First-principles data

InGaAl2O6 [#15] by r²SCAN -> lattice thermal conductivity in its best direction at 300 K by the Boltzmann equation in r2SCAN 7.71 W/(m K)
Pr2SeS2 [#62], temperature: 300 by r²SCAN -> lattice thermal conductivity in its best direction at 300 K by the Boltzmann equation in r2SCAN 4.11 W/(m K), mean lattice thermal conductivity with one isotope of each element at 300 K by the Boltzmann equation in r2SCAN 3.14 W/(m K), share of the heat-carrying phonons' scattering that is by four-phonon collisions at 300 K by the Boltzmann equation in r2SCAN 5.2 %, free path beyond which half of the heat is carried at 300 K by the Boltzmann equation in r2SCAN 26.0 nm, lattice thermal conductivity along a at 300 K by the Boltzmann equation in r2SCAN 2.85 W/(m K), lattice thermal conductivity along b at 300 K by the Boltzmann equation in r2SCAN 4.11 W/(m K)
NiAsO3 [P-31m], temperature: 300 by r²SCAN (remark: without scattering by spins) -> lattice thermal conductivity in its best direction at 300 K by the Boltzmann equation in r2SCAN 21.34 W/(m K), mean lattice thermal conductivity with one isotope of each element at 300 K by the Boltzmann equation in r2SCAN 18.75 W/(m K), lattice thermal conductivity along a at 300 K by the Boltzmann equation in r2SCAN 21.34 W/(m K), lattice thermal conductivity along b at 300 K by the Boltzmann equation in r2SCAN 21.34 W/(m K), lattice thermal conductivity along c at 300 K by the Boltzmann equation in r2SCAN 13.09 W/(m K)
HoAlO3 [Pnma] by r²SCAN -> lattice thermal conductivity in its best direction at 300 K by the Boltzmann equation in r2SCAN 12.60 W/(m K)
Al2SiTe [I-42d] by r²SCAN -> lattice thermal conductivity in its best direction at 300 K by the Boltzmann equation in r2SCAN 16.20 W/(m K)
Zn4TeSe3 [I-42m], temperature: 300 by r²SCAN+rVV10 -> lattice thermal conductivity in its best direction at 300 K by the Boltzmann equation in r2SCAN 13.23 W/(m K), mean lattice thermal conductivity with one isotope of each element at 300 K by the Boltzmann equation in r2SCAN 13.68 W/(m K), share of the heat-carrying phonons' scattering that is by four-phonon collisions at 300 K by the Boltzmann equation in r2SCAN 15.1 %, free path beyond which half of the heat is carried at 300 K by the Boltzmann equation in r2SCAN 146.1 nm, lattice thermal conductivity along a at 300 K by the Boltzmann equation in r2SCAN 13.23 W/(m K), lattice thermal conductivity along b at 300 K by the Boltzmann equation in r2SCAN 13.23 W/(m K)
calcium metavanadate [#12], temperature: 300 by r²SCAN -> lattice thermal conductivity in its best direction at 300 K by the Boltzmann equation in r2SCAN 6.81 W/(m K), mean lattice thermal conductivity with one isotope of each element at 300 K by the Boltzmann equation in r2SCAN 4.17 W/(m K), share of the heat-carrying phonons' scattering that is by four-phonon collisions at 300 K by the Boltzmann equation in r2SCAN 12.2 %, free path beyond which half of the heat is carried at 300 K by the Boltzmann equation in r2SCAN 4.2 nm, lattice thermal conductivity along a at 300 K by the Boltzmann equation in r2SCAN 2.44 W/(m K), lattice thermal conductivity along b at 300 K by the Boltzmann equation in r2SCAN 6.81 W/(m K)
Ga2SiO5 [#58], temperature: 300 by r²SCAN -> lattice thermal conductivity in its best direction at 300 K by the Boltzmann equation in r2SCAN 6.19 W/(m K), mean lattice thermal conductivity with one isotope of each element at 300 K by the Boltzmann equation in r2SCAN 5.42 W/(m K), share of the heat-carrying phonons' scattering that is by four-phonon collisions at 300 K by the Boltzmann equation in r2SCAN 11.5 %, free path beyond which half of the heat is carried at 300 K by the Boltzmann equation in r2SCAN 45.6 nm, lattice thermal conductivity along a at 300 K by the Boltzmann equation in r2SCAN 3.94 W/(m K), lattice thermal conductivity along b at 300 K by the Boltzmann equation in r2SCAN 6.19 W/(m K)
AgCd2AlSe2S2 [#8] by r²SCAN+rVV10 -> lattice thermal conductivity in its best direction at 300 K by the Boltzmann equation in r2SCAN 1.31 W/(m K)
Y4Te2SeS4 [#12] by r²SCAN+rVV10 -> lattice thermal conductivity in its best direction at 300 K by the Boltzmann equation in r2SCAN 3.27 W/(m K)
Bi2OS2 [#129] by r²SCAN+rVV10 -> lattice thermal conductivity in its best direction at 300 K by the Boltzmann equation in r2SCAN 3.90 W/(m K)
Ag2ZnGeS4 [#7], temperature: 300 by r²SCAN -> lattice thermal conductivity in its best direction at 300 K by the Boltzmann equation in r2SCAN 0.70 W/(m K), mean lattice thermal conductivity with one isotope of each element at 300 K by the Boltzmann equation in r2SCAN 0.65 W/(m K), share of the heat-carrying phonons' scattering that is by four-phonon collisions at 300 K by the Boltzmann equation in r2SCAN 23.0 %, free path beyond which half of the heat is carried at 300 K by the Boltzmann equation in r2SCAN 20.1 nm, lattice thermal conductivity along a at 300 K by the Boltzmann equation in r2SCAN 0.67 W/(m K), lattice thermal conductivity along b at 300 K by the Boltzmann equation in r2SCAN 0.58 W/(m K)
orthorhombic barium metagermanate by r²SCAN -> lattice thermal conductivity in its best direction at 300 K by the Boltzmann equation in r2SCAN 1.96 W/(m K)
In3AsP2 [#9] by r²SCAN+rVV10 -> lattice thermal conductivity in its best direction at 300 K by the Boltzmann equation in r2SCAN 33.59 W/(m K)
BeZnSi2P4 [#82] by r²SCAN -> lattice thermal conductivity in its best direction at 300 K by the Boltzmann equation in r2SCAN 40.38 W/(m K)
ZnBeTe2 [#122], temperature: 300 by r²SCAN -> lattice thermal conductivity in its best direction at 300 K by the Boltzmann equation in r2SCAN 16.28 W/(m K), mean lattice thermal conductivity with one isotope of each element at 300 K by the Boltzmann equation in r2SCAN 16.86 W/(m K), share of the heat-carrying phonons' scattering that is by four-phonon collisions at 300 K by the Boltzmann equation in r2SCAN 9.4 %, free path beyond which half of the heat is carried at 300 K by the Boltzmann equation in r2SCAN 184.4 nm, lattice thermal conductivity along a at 300 K by the Boltzmann equation in r2SCAN 16.28 W/(m K), lattice thermal conductivity along b at 300 K by the Boltzmann equation in r2SCAN 16.28 W/(m K)
CuCd2GaTe4 [I-42m] by r²SCAN+rVV10 -> lattice thermal conductivity in its best direction at 300 K by the Boltzmann equation in r2SCAN 4.53 W/(m K)
Mg2CdZnO4 [#121] by r²SCAN -> lattice thermal conductivity in its best direction at 300 K by the Boltzmann equation in r2SCAN 25.48 W/(m K)
Zn2SnS4 [#121] by r²SCAN -> lattice thermal conductivity in its best direction at 300 K by the Boltzmann equation in r2SCAN 13.08 W/(m K)
calcium selenite [#62] by r²SCAN -> lattice thermal conductivity in its best direction at 300 K by the Boltzmann equation in r2SCAN 5.24 W/(m K)
Si2TeSe2 [#9] by r²SCAN+rVV10 -> lattice thermal conductivity in its best direction at 300 K by the Boltzmann equation in r2SCAN 0.74 W/(m K)
TlBS2 [#166] by r²SCAN -> lattice thermal conductivity in its best direction at 300 K by the Boltzmann equation in r2SCAN 1.10 W/(m K)
PbSb2O6-type strontium metaantimonate [#162] by r²SCAN -> lattice thermal conductivity in its best direction at 300 K by the Boltzmann equation in r2SCAN 13.03 W/(m K)
half-Heusler ZrNiSn [F-43m] by r²SCAN -> lattice thermal conductivity in its best direction at 300 K by the Boltzmann equation in r2SCAN 17.89 W/(m K)